Computed values

monoclinic AlGaNb2O8 in Cm, #8
functional: HSE06
mean distance from Ga to its 6 nearest neighbours: 1.975 Å
mean distance from Al to its 6 nearest neighbours: 1.926 Å

hexagonal VNbCSn(11-20) slab in P-6m2, #187, 4.7 Å thick
functional: HSE06
remark: doubtful: it includes the strain energy of another functional's geometry
surface energy: 2.0 J/m2

orthorhombic CaLu2O4 in Cmcm, #63, Sb incorporated on the Ca sublattice, sublattice concentration 1/4
functional: r2SCAN
lattice constant a: 3.263 Å
lattice constant b: 10.81 Å
lattice constant c: 10.89 Å
mean distance from the doped site to its 6 nearest neighbours: 2.620 Å
change in volume per atom: 2.943 %

NbPdSi in Pnma, (010) surface, 5.6 Å film
functional: r2SCAN
density of states within about 0.2 eV of the Fermi level: 0.699 states/eV per atom

HfNiP in P63/mmc, (11-20) surface, 7.4 Å film
functional: LDA
density of states within about 0.2 eV of the Fermi level: 0.663 states/eV per atom

tetragonal PtPd12Bi3 in P4/mmm, #123
functional: PBEsol
density of states within about 0.4 eV of the Fermi level: 0.782 states/eV per atom

tetragonal FeBiO4 in I41md, #109
functional: r2SCAN
density of states within about 0.4 eV of the Fermi level: 0.160 states/eV per atom
spin polarisation near the Fermi level: 62.44 %
largest spin moment on one atom: 4.049 μB

tetragonal CdHg2Zn2Se5(100) slab in I-4m2, #119, 8.3 Å thick
functional: HISS
remark: doubtful: it includes the strain energy of another functional's geometry
surface energy: 0.3 J/m2

4Hb-TaSe2, Ru incorporated on the Ta sublattice (site 2 of 2), sublattice concentration 1/12
functional: rVV10
density of states within about 0.4 eV of the Fermi level: 0.422 states/eV per atom

rhombohedral InGa4PAs4(11-20) slab in R3m, #160, 8.1 Å thick
functional: LDA
ionization energy: 5.1 eV

orthorhombic SrScAgSeTe2 in Cmcm, #63, neutral Ag antisite on the Se site, 36-atom supercell
functional: r2SCAN
mean outward shift of the defect site's first shell of neighbours: -0.005 Å
largest shift of a host atom: 0.713 Å

tetragonal Sc4PdIn3(110) slab in P4/mmm, #123, 11.6 Å thick
functional: HSEsol
remark: doubtful: it includes the strain energy of another functional's geometry
surface energy: 1.2 J/m2

orthorhombic PtPd4Cu3 in Pmma, #51, neutral Pt vacancy defect, 32-atom supercell
functional: HSE06
density of states within about 0.4 eV of the Fermi level: 0.462 states/eV per atom

orthorhombic CoPd2Pt2Ni4 in Imm2, #44
functional: PET-OMat-S (machine-learned potential)
volume: 13 Å³/atom

2H-MoS2 in P63/mmc, #194, La incorporated on the Mo sublattice, sublattice concentration 1/8
functional: HLE16
calculated gap between filled and empty levels: 0.105 eV

monoclinic Ca2Pd6Ga in C2/m, #12
functional: r2SCAN
density of states within about 0.4 eV of the Fermi level: 0.364 states/eV per atom

orthorhombic Ti2Ni(110) slab in Cmcm, #63, 8.5 Å thick
functional: r2SCAN
density of states within about 0.2 eV of the Fermi level: 1.151 states/eV per atom

NaNbO3 in Pmc21, neutral O vacancy (site 2 of 4), 40-atom cell
functional: HSE06
remark: doubtful: a label or description may not fit the structure that was computed
calculated widest gap near the Fermi level: 3.400 eV
experimental value: undoped NaNbO3 (orthorhombic, Pmc21): optical gap 3.52 eV (powder, diffuse reflectance Tauc plot)

monoclinic Cs2PbZn2S4 in C2/m, #12
functional: SG4
remark: doubtful: it includes the strain energy of another functional's geometry
energy of formation: -0.8 eV/atom

hexagonal SrRh2(10-10) slab in P63/mmc, #194, 9.3 Å thick
functional: r2SCAN-L
work function: 2.5 eV

Zr3C in R-3m, (11-20) surface, 4.9 Å film
functional: LDA
density of states within about 0.2 eV of the Fermi level: 1.323 states/eV per atom

AlB2-type MoB2, Y incorporated on the Mo sublattice, sublattice concentration 1/8
functional: WC
density of states within about 0.4 eV of the Fermi level: 0.445 states/eV per atom

cubic KNa3Nb4O12 in Im-3m, #229
functional: r2SCAN
volume: 12 Å³/atom

Ga3NAs2 in C2221, In substituting for Ga (next to 2 N), 1 in 12
functional: DD-r2SCANH
calculated widest gap near the Fermi level: 0.941 eV
calculated gap between filled and empty levels: 0.941 eV

orthorhombic TiCuAl in Amm2, #38, neutral Ti vacancy defect (next to 5 Al, 7 Cu and 4 Ti), 36-atom supercell, referenced to the pure elements
functional: LDA
remark: doubtful: it includes the strain energy of another functional's geometry
defect formation energy: 2.7 eV

MoCr, (110) film, approximately 10 Å thick, with W on the outermost Cr sites
functional: WC
density of states within about 0.2 eV of the Fermi level: 0.902 states/eV per atom

monoclinic Cu2ZnSiSSe3 in Cm, #8
functional: r2SCAN+rVV10
volume: 20 Å³/atom

In2SnTeO8 in Cmmm, Al substituting for Sn, 1 in 4
functional: HSE06
calculated widest gap near the Fermi level: 1.794 eV
calculated gap between filled and empty levels: 0.506 eV
net spin moment of the cell: 1 μB
largest spin moment on one atom: 0.296 μB

tetragonal V2Sn(110) slab in I4/mmm, #139, 9.1 Å thick
functional: HSE06
density of states within about 0.2 eV of the Fermi level: 0.547 states/eV per atom

cubic CuSbF6 in Fm-3m, #225, Ge incorporated on the Sb sublattice, sublattice concentration 1/4
functional: EV93
density of states within about 0.4 eV of the Fermi level: 0.289 states/eV per atom
spin polarisation near the Fermi level: -68.16 %
net spin moment of the cell: 1.005 μB
largest spin moment on one atom: 0.304 μB

cubic WRu2Zn in Fm-3m, #225
functional: HSE12s
density of states within about 0.4 eV of the Fermi level: 0.070 states/eV per atom

orthorhombic CsRbF4 in Cmmm, #65
functional: LDA
volume: 18 Å³/atom